crystal & space group & case & functional & result \\
\hline
MnAl & P4/mmm & Hf substituting for Mn, 1 in 16 & MACE-MPA-0 (machine-learned potential) & substitution energy E$_{sub}$ 0.82 eV \\
Al1 Mg2 Na1 S4 & I$\bar{4}$2m & - & PET-MAD-S 1.6 (machine-learned potential) & modulus of rigidity (Hill average) 18.43 GPa; isotropic Young's modulus in the Voigt–Reuss–Hill (VRH) scheme 49.41 GPa; elastic constant C$_{11}$ 79.26 GPa; elastic constant C$_{12}$ 40.67 GPa; elastic constant C$_{13}$ 45.79 GPa; elastic constant C$_{33}$ 52.27 GPa \\